First-principles data

With TASK, we obtain for Si on Hf's site near the interface of monoclinic HfO2(001) on amorphous SiO2 (0.4 Å into the monoclinic HfO2 from interface 2, at a site bonded to 7 O) (remark: one site in one model; a metastable level in HSE06; includes a wider rearrangement of the stack; involves a charge at which the stack's own anions bond to each other; the same calculation in HSE06 missed its lab check) a defect level (+2/+1) measured from the valence band edge of monoclinic HfO2 of 0.56 eV.
Calculations on the addition OsO4(g) + HBr(g) → OsO3(OH)Br(g) with CCSD(T)//ωB97X-D3(BJ) (remark: not checked against measurements) yield a reaction enthalpy ΔHr (298 K) of 41.4 kJ/mol.
Calculations on SiH3Cl/C54-TiSi2(111) (Si termination, CH3CH(CH3)O precoverage 4.4 nm⁻²) (1.36 nm² cell) with rev-vdW-DF2 (remark: this method missed its lab check on clean surfaces; the surface itself rearranges; the layer rearranges into a lower form than its reference; an adsorbed state may be short-lived; the search may have missed a lower arrangement of the layer) yield a surface binding energy of the adsorbate, Eb (negative if bound) of -0.22 eV.
With LAK on r2SCAN geometries, we obtain for an O atom (bonded to 1 In and 2 Zn; to 1 In and 3 Zn without the defect; 3.08 Å from the defect) at an O vacancy (charge 0; the missing O was bonded to 2 In and 2 Zn; nearest metals In at 1.3 Å, Zn at 2.1 Å, In at 2.4 Å, Zn at 3.1 Å and Zn at 3.1 Å) in amorphous In-Ga-Zn oxide (In:Ga:Zn = 2:1:3) (remark: such values missed their lab check; a learned potential made the glass) a ¹⁷O quadrupolar coupling constant C_Q of 4.48 MHz.
With RPBE on rescaled r2SCAN geometries, we obtain for decohesion between adjacent (100) planes in Pb (lead) (Fm-3m) (cut between atomic planes 2.50 Å apart) (remark: not checked against measurements) a relaxed work of separation W_sep in the 1×1 surface cell (both surfaces combined) of 0.486 J/m^2, an unrelaxed work of separation (both surfaces combined) of 0.560 J/m^2 and a peak cohesive stress in unrelaxed cleavage, approximated by the stress at r2SCAN's peak-stress opening of 3.68 GPa.
With r2SCAN+rVV10, we obtain for a Si atom (in Cl3Si; bonded to 3 Cl, and to O of the surface) of the adsorbed product of the step Si2Cl6 → SiCl3* + SiCl3* (SiCl3 = trichlorosilyl) on clean MgO(100) (coverage 0.71 per nm²) (remark: the product may have lower forms) a shortest Si-Cl bond distance of 2.03 angstrom, a longest Si-Cl bond distance of 2.07 angstrom, a Si–O bond length to the surface of 1.62 angstrom and a vertical distance above the highest heavy atom of the adsorbate-free surface of 2.3 angstrom.
With r2SCAN molecular dynamics, we obtain for the B primary knock-on atom (PKA) in BN (boron nitride) (F-43m) (bonded to 4 N, 184-atom cell at 0 K, kicked along [0.34 0.92 -1], 49° from pointing at a bonded neighbour, on a line that passes 0.6 Å from the B atom 2.5 Å ahead) a maximum PKA displacement at a recoil energy of 11.9 eV of 1.31 angstrom, a maximum PKA displacement at a recoil energy of 14.3 eV of 1.51 angstrom, a maximum PKA displacement at a recoil energy of 17.2 eV of 1.76 angstrom, a maximum PKA displacement at a recoil energy of 20.6 eV of 2.18 angstrom, a maximum PKA displacement at a recoil energy of 22.6 eV of 2.57 angstrom and a maximum PKA displacement at a recoil energy of 24.8 eV of 3.14 angstrom.
Calculations on ferroelectric orthorhombic (Pca2_1) Hf0.5Zr0.5O2(111) sandwiched between short-circuited Rh(111) electrodes (6 cation planes thick, ordered alloy, fcc Rh strained to fit the film, abrupt single-domain model, polarization counted from cubic fluorite, with 1 O removed for each outermost cation at its top interface, polarized away from the top interface) with PBEsol with a finer k-mesh on r2SCAN+rVV10 geometries (remark: not checked against measurements; includes any change in the interface's reconstruction) yield a reduction energy of the stoichiometric interface (relative to O2 at 0 K, uncorrected) of 3.34 eV per O removed.
Calculations on a surface Si atom (bonded to 3 Ge, and to Br of the adsorbate; 0.5 Å below the adsorbate-free surface's top heavy atom) beside reacted HBr (split into Br (on Si) and H (on Ge)) on (100)-oriented Si0.5Ge0.5 with a bare surface (tilted dimers, p(2×2) superstructure) (coverage 0.82 per nm²) with HSE06 ΔSCF on r2SCAN+rVV10 geometries (remark: its lab check passed, but had no case like this; one random arrangement of the alloy; other products may be lower) yield a Si 2p3/2 binding energy (referenced to the vacuum level of the adsorbate-free surface, calibrated to one measured line) of 104.94 eV and a Si 2p3/2 BE shift from the substrate signal of 0.72 eV.
With PBEsol on r2SCAN geometries, we obtain for Cl on C's site (0.8 Å into the electrode from the electrode's outer plane; nearest its centre are Cl at 0.0 Å, Ti at 2.3 Å and Ti at 2.3 Å) in a stack of monoclinic-phase HfO2(001) capacitor with Ti3AlC(001) electrodes (remark: atoms' shifts narrowly missed their lab check; one small model of the interface; includes a wider rearrangement of the stack; the stack's own moments are left out) an initial-state O 1s binding energy shift due to the defect, for a single atom 3.2 Å from the defect centre of 0.07 eV, an initial-state Al 2p binding energy shift due to the defect, for a single atom 3.2 Å from the defect centre of -0.08 eV, an initial-state Ti 2p binding energy shift due to the defect, for a single atom 3.3 Å from the defect centre of -0.07 eV, an initial-state O 1s binding energy shift due to the defect, for a single atom 3.9 Å from the defect centre of 0.32 eV, an initial-state O 1s core-electron binding energy shift (ΔCEBE) induced by the defect on one atom lying 4.0 Å from its centre, the lower in value of 2 classes at that radius of 0.04 eV and a defect-induced O 1s core-level binding energy shift (initial-state approximation, single atom at 4.0 Å from the defect centre, higher-valued of 2 groups there) of 0.33 eV.
Calculations on a short-circuited Cr(001)/wurtzite AlN(0001)/Cr(001) capacitor (8 cation planes thick, bcc Cr strained to fit the film, abrupt single-domain model, at the interface that the polarization points toward) with r2SCAN+rVV10 (remark: not checked against measurements) yield a distance between the film's outermost cation plane and the first electrode plane of 2.17 angstrom, an out-of-plane buckling of the electrode's atomic layer adjacent to the film of 0.24 angstrom, a Bader charge per unit area of the electrode half nearer the interface of -2.06 e/nm², an average net Bader charge of the outermost N in the film of -2.39 e and a signed distance from the film's outermost cation plane to its outermost nitrogen atom (outward positive) of -0.56 angstrom.
With DD-PBE0 on HSE06 geometries, we obtain for Si_Hf-In_Hf in monoclinic hafnium oxide (charge 0, spin 1/2, about C1 symmetry, nucleus: Hf with 7 O at 2.03 to 2.25 Å, 2.22 Å from the atom with the most spin) (remark: a lower, rearranged state exists) a site spin magnetisation (Voronoi-cell integration) of -0.014 electrons.
Calculations on a Zn atom (bonded to 4 O; 3.36 Å from the defect) (the lower in shift of 2 such) at an O vacancy holding one H (charge +1; as H on metal; the missing O was bonded to 1 Ga and 3 Zn; nearest metals Ga at 1.7 Å, Zn at 2.2 Å, Zn at 2.3 Å, Zn at 2.6 Å and Zn at 3.4 Å) in amorphous oxide of Ga and Zn in the atomic ratio 1:2 with r²SCAN (remark: not checked against measurements; a learned potential made the glass; without the cell's charged background, about 0.2 eV higher per unit of positive charge; with the core hole its sign may differ) yield an initial-state ΔBE(Zn 1s) vs. the Zn mean in the defect-free film of 0.02 eV and an initial-state Zn 1s core-level shift (CLS) from the same atom's binding energy in the pristine structure of 0.14 eV.
Calculations on the ligand transfer F* + SiCl4 → Cl* + SiFCl3, which hands Cl to the added Zr atom (originally bonded to 6 F; already with 1 Cl in place of as many F) on β-ZrF4(100) with one added ZrF4 unit (1.54 nm² cell) with ωB97M-V//r2SCAN+rVV10 (remark: not checked against measurements) yield an energy of adsorption before the reaction step (negative if bound) of -0.63 eV, a ΔE (separated reactants → separated products) of -0.01 eV, a reaction energy with products still adsorbed, relative to the separated reactants of -0.63 eV, a desorption energy of the gaseous reaction product of 0.63 eV and a ΔE_rxn (separated reactants → separated products, lowest-energy surface configuration found) of -0.22 eV.
Calculations on S on Si's site near the interface of pseudomorphic Si0.75Ge0.25 on Si(001) (2.1 Å into the Si0.75Ge0.25 from interface 1, at a site bonded to 4 Si) with TASK (remark: one site in one model; the same calculation in HSE06 missed its lab check) yield an Et − Ev (+2/+1), Si0.75Ge0.25 of 0.05 eV and an Et − Ev (+1/0), Si0.75Ge0.25 of 0.64 eV.
With PBEsol, we obtain for Ir solute at the Σ5(310)[001] STGB in bcc Mo (one solute atom per 0.78 nm²) (remark: the same calculation in r2SCAN missed its lab check) a minimum segregation energy over all sites, relative to a substitutional site in bulk Mo (negative if bound) of -0.83 eV.
Calculations on adsorbed H2 on Rh(111) with preadsorbed CHC at 4.0 per nm² (1.01 nm² cell) with rev-vdW-DF2 (remark: the surface itself rearranges; an adsorbed state may be short-lived) yield a shortest H–Rh bond length between adsorbate and surface of 1.70 angstrom and an adsorbate H–H bond length of 0.91 angstrom.
With r2SCAN+rVV10 on rev-vdW-DF2 geometries, we obtain for an ordered monolayer of the phosphonic acid C6H6F9O3P (R-PO(OH)2 → RPO3H* + ½ H2, R = 1H,1H,2H,2H-perfluorohexyl) on bare Ir(111) (2.24 molecules per nm², 1 per cell) (remark: this kind of calculation missed its lab check; such changes were mostly too negative) a change in work function after coating (Δφ) of -0.86 eV.
Calculations on a cluster of 2 Zn atoms on the clean Ta termination of θ-TaN(0001) (lowest form found, unreacted with the surface) with RPBE (remark: the same calculation in r2SCAN+rVV10 missed its lab check) yield an average adatom–adatom binding energy per atom of the cluster, isolated-adatom reference (positive = attractive) of -0.05 eV, a detachment energy of one atom to an isolated adatom of -0.10 eV, a ΔE per atom relative to bulk metal of -0.61 eV and a cohesive energy per atom of the adsorbed cluster, including its bonding to the surface, vs. free atoms (positive = bound) of 1.35 eV.
Calculations on an added Pt atom in a-TaB2 (relaxed from the largest voids, mean over sites) with r²SCAN (remark: a learned potential made the glass) yield a net Bader charge on Pt at the saddle point of the lowest-barrier jump of -0.90 e, a volume assigned to platinum by Bader partitioning at the transition state of the lowest-activation-energy hop of 17.8 Å³, a Pt magmom at the transition state of the easiest hop of 0 μB and a nearest-neighbor distance of Pt at the saddle point of the lowest-barrier hop of 2.05 angstrom.
With HSE06 on r2SCAN geometries, we obtain for densified a-SiO2 with one extra Ni atom (charge +3, Fermi level at mid-gap, mean over cells' lowest sites) (remark: not checked against measurements; the glass is a bond-switching model; charge or spin leaves the guest in some cells; an electronic state is unsure) a solution energy referenced to the isolated Ni atom of 3.57 eV.
With LAK on r2SCAN geometries, we obtain for a Ga atom (bonded to 4 O at 1.82 to 1.89 Å) (the lower in coupling of 2 such) in amorphous Ga-Zn oxide (Ga:Zn = 1:5) (defect-free, quenched sample 7) (remark: such values missed their lab check; a learned potential made the glass) a quadrupole interaction constant C_Q of the ⁷¹Ga nucleus of 11.9 MHz.
Calculations on Bi diffusion by exchange with a vacancy in Mo3Si (trimolybdenum silicide) (Pm-3n) (on Mo's site, paired with a vacancy of Mo) with r²SCAN (remark: not checked against measurements; an upper bound; activation energies built on it missed their lab check) yield an Em along [010] of 3.75 eV, an upper-bound activation energy for migration in three dimensions of 3.76 eV and a highest saddle-point energy for solute jumps, relative to the most stable solute–vacancy pair of 2.13 eV.
With optB88-vdW//rev-vdW-DF2, we obtain for the reaction Ru(cymene)(chd)* → Ru(chd)* + cymene* on Ru(10-15) precovered with 5.9 CO per nm² (1.69 nm² cell, chd: 1,3-cyclohexadiene, cymene: p-cymene) (remark: the same calculation in rev-vdW-DF2 missed its lab check on clean surfaces' barriers; an adsorbate's ring lies on the surface, and has nearly left its metal; the barrier may be too high, as the path starts above the reactants' lowest state; only an estimate, as no saddle converged) an energy barrier for the surface reaction from the adsorbed initial state of 1.51 eV.
With transition-state theory with Eckart tunneling on r2SCAN-D4//ωB97X-D3(BJ), we obtain for the gas-phase oxidative addition Ru(Me-amd)2(CO) + Si2H6 → Ru(Me-amd)2(SiH3)2(CO) (Me-amd: N,N'-dimethylacetamidinate) (remark: the same calculation in ωB97M-V missed its lab check on rates; overstated, as the saddle lies below the reactants; may be far slower at low pressure) a log10 rate constant (cm3 molecule-1 s-1, 100 °C, high-P limit) of -14.1, a log10 rate constant (cm3 molecule-1 s-1, 200 °C, high-P limit) of -14.3, a log10 rate constant (cm3 molecule-1 s-1, 300 °C, high-P limit) of -14.5 and a log10 rate constant (cm3 molecule-1 s-1, 400 °C, high-P limit) of -14.5.
With rev-vdW-DF2 with HSE06 band edges, we obtain for the Ti_Al defect in ordered Ga0.875Al0.125As (F-43m) (an ordered alloy, with the pure elements as reservoirs) (remark: not checked against measurements) a defect formation energy at mid-gap of 1.06 eV and a favoured charge state with the Fermi energy at the middle of the band gap of 1 e.
Calculations on As on the Si site at the Pnma NiSi(010)/Ta-terminated WC-type TaN(0001) coincidence interface (substituting for Si 2.9 Å from the interface plane, one solute atom per 1.42 nm², matched at 5:19 surface cells, rotated by 7.4°, TaN strained by 3.5% and -3%) with r²SCAN (remark: not checked against measurements; an idealized interface, with no sites tried inside the TaN) yield a segregation energy relative to a substitutional site in bulk NiSi (negative = favorable segregation) of -0.18 eV.
With HSE06 ΔSCF on r2SCAN geometries, we obtain for an O atom (neighbours Ga at 1.86 Å (which has 4 O), Ga at 1.93 Å (5 O), In at 2.28 Å (6 O), In at 2.37 Å (6 O)) in amorphous In-Ga-Zn oxide (In:Ga:Zn = 3:2:1) (defect-free, quenched sample 8) (remark: not checked against measurements; a learned potential made the glass) an O 1s BE shift vs. mean O BE of the defect-free film of 0.44 eV.
Calculations on the aqueous cleavage of the Si-Ge bond of Si(OH)-Ge at a corner of a ten-atom cage cut from silicon and capped with H, as on a (111) face, with Si elsewhere (a cluster model of SiGe) by HF (3 further explicit waters, etchant at 1 mol/L, associative path) with LC-ωPBE-D3(BJ)/SMD//B3LYP-D4 (remark: this method missed its lab check; no saddle was found, so a constrained structure stands in for it) yield a Gibbs free energy of TS2 (Si–Ge bond cleavage) relative to the separated reactants at 25 °C of 88.6 kJ/mol.
With RPBE molecular dynamics, we obtain for one impact of a neutral 25 eV O atom on amorphous SiO2 with 1.4 free OH per nm² (incident along the normal, aimed at a point 0.1 Å from the highest Si atom, on a line that passes 1.28 Å from O at the top and 1.96 Å from H 0.1 Å above the top, slab at 0 K) (remark: not checked against measurements; one trajectory, not a mean; a learned potential made the glass) a maximum depth d_max of O below the topmost host atom (negative above it) of -0.17 angstrom and a peak slab-atom recoil energy of 13.65 eV.
With harmonic transition-state theory on RPBE//rev-vdW-DF2, we obtain for the reaction SiH3Cl* → SiH2Cl* + H* on Si-terminated tetragonal MoSi2(112) precovered with 2.4 (CH3)3CN per nm² (1.65 nm² cell) a log10 kb (s⁻¹ per site, unit coverages) at 300 °C of 0.1 and a log10 of the reactive uptake coefficient at 300 °C, excluding site blocking by the layer of -15.5.
Calculations on Ti on Sb's site in orthorhombic Sb2Se3 (Pnma) (on the 4c site with 5 Se neighbours at a mean 2.84 Å) with G0W0 from r2SCAN + r2SCAN+rVV10 relaxation energies (remark: a lower state may be missing; less sure for a partly filled d or f shell; not converged with the cell's size; not checked against measurements) yield an ε(+1/0) − Ev of 1.23 eV.